{"compound": "trigonal CsAgGeF6", "space_group": "No. 149", "method": "GGA-PBEsol", "remark": "without LO-TO splitting", "highest zone-center phonon frequency [cm⁻¹]": 572}
{"compound": "hexagonal Ti4AuAsO2", "space_group": "No. 187", "method": "MACE-MPA-0 (machine-learned potential)", "remark": "doubtful: it relaxed to a cell whose proportions differ from the given one's by over 8%; without LO-TO splitting", "highest zone-center phonon frequency [cm⁻¹]": 308}
{"compound": "rhombohedral ZnAl4As4Se", "space_group": "No. 160", "method": "GGA-PBEsol", "remark": "without LO-TO splitting", "highest zone-center phonon frequency [cm⁻¹]": 381}
{"compound": "Zn4SSe2Te", "space_group": "P-4m2", "method": "GGA-PBEsol", "remark": "without LO-TO splitting", "highest zone-center phonon frequency [cm⁻¹]": 285}
{"compound": "monoclinic AgCd2InSe4", "space_group": "No. 8", "method": "PET-MAD-S 1.6 (machine-learned potential)", "remark": "without LO-TO splitting", "highest zone-center phonon frequency [cm⁻¹]": 212}
{"compound": "Au2CdSiSe2Te2", "space_group": "Fmm2", "method": "MACE-MPA-0 (machine-learned potential)", "remark": "without LO-TO splitting", "highest zone-center phonon frequency [cm⁻¹]": 305}
{"compound": "trigonal ordered AlP0.5As0.25Sb0.25", "space_group": "No. 156", "method": "GGA-PBEsol", "remark": "without LO-TO splitting", "highest zone-center phonon frequency [cm⁻¹]": 424}
{"compound": "tetragonal NbNi8", "space_group": "No. 139", "method": "SevenNet-l3i5 (machine-learned potential)", "remark": "without LO-TO splitting", "highest zone-center phonon frequency [cm⁻¹]": 260}